## copper gallium aluminum telluride Cu2GaAlTe4 (space group Pmn21)
r2SCAN results
crystal density: 5.57 g/cc
energy relative to competing phases: 13 meV per atom
cohesive energy Ec: 3.28 eV atom⁻¹

## Cd3GeAs2S2 (114) surface (space group P-4m2)
r2SCAN results
VBM depth below vacuum: 5.42 eV

## magnesium tungsten oxide Mg4W3O14 (space group P-1)
r²SCAN+U results
formation energy: -2.47 eV atom⁻¹

## gallium aluminum antimonide GaAlSb2 (space group P-4m2)
r2SCAN results
shear modulus: 33 GPa
Young's modulus: 83 GPa

## Li2CdSiS4 (space group Pmn21)
r2SCAN results
shear modulus: 19 GPa
Young's modulus: 50 GPa

## CdHAsTeO6 (001) surface (space group P21)
r²SCAN+rVV10 results
specific surface energy: 0.37 J/m2

## intermetallic PtTl2 (21-30) surface (space group P63/mmc)
r2SCAN results
remark: perhaps lowered by a distortion
specific surface energy: 0.24 J/m2

## intermetallic W7Mo (110) surface (space group Im-3m)
r2SCAN results
remark: on the W3Mo side of (110), next to Mo and W
ΔE‡_diss(H2O*, r²SCAN): 0.40 eV
DFT-r2SCAN transition-state energy for bond cleavage in H2O: -0.22 eV

## cesium tin selenide Cs2SnSe3 (space group C2/m), (110) surface plane
r²SCAN+rVV10 results
remark: perhaps lowered by a distortion
specific surface energy: 0.21 J/m2

## nickel platinum gallium sulfide Ni7PtGa16S32 (space group C2/m)
r²SCAN+U+rVV10 results
crystal density: 4.14 g/cc

## intermetallic Hf6Ru2Pd5Al16 (space group I4/mmm)
r2SCAN results
atomic volume: 16.0 Å³/atom

## intermetallic CsLi2Ba2Pt2 (space group I4/mmm)
r²SCAN+rVV10 results
formation energy: -0.43 eV atom⁻¹